| crystal | system | theory | remark | initial-state Ga 1s core-level binding energy shift relative to the Ga average in the defect-free film [eV] | initial-state Ga 1s core-level binding energy shift relative to the same atom in the defect-free structure [eV] |
|---|---|---|---|---|---|
| amorphous InGaZnO4 quenched at 270 K/ps | Ga atom (bonded to 4 O; 3.91 Å from the defect) at an O vacancy holding one H (charge -1; as H on metal; the missing O was bonded to 2 In, 1 Ga and 1 Zn; nearest metals Ga at 1.8 Å, Zn at 1.9 Å, In at 2.3 Å, In at 3.5 Å and In at 3.6 Å) | DFT (r2SCAN) | not checked against measurements; a learned potential made the glass; metals trap two of the electrons, and in HSE06 such forms are almost never as stable as charge +1; includes a lasting rearrangement of the glass; without the cell's charged background, about 0.2 eV higher per unit of positive charge; with the core hole its sign may differ | -0.24 | -0.21 |